Crystal & Space group & Method & Lowest q = 0 optical phonon frequency ν$_{opt}$ (minus sign if imaginary) [1/cm] \\
\hline
orthorhombic Ga$_{2}$InP$_{2}$As & Pmm2, #25 & PET-MAD-S 1.6 (machine-learned potential) & 49.08 \\
tetragonal OsPt$_{4}$Ni$_{3}$ & I4/mmm, #139 & MACE-MPA-0 (machine-learned potential) & 82.12 \\